First-principles data

r2SCAN with HSE06 band edges predicts that fluorine replacing carbon in 4H-silicon carbide (2b site, CN = 4 (Si), d<sub>avg</sub> = 1.88 Å) (remark: a charge may not be stable) has a lowest stable defect charge state of -1 e.
DD-RSH-CAM predicts that beryllium replacing aluminum in Al<sub>7</sub>N<sub>8</sub>Sc (space group Cm) (ordered alloy, Wyckoff position 2a, coordinated by 4 N at an average distance of 1.91 Å) (remark: this method missed its lab check) has a lowest stable defect charge state of -1 e.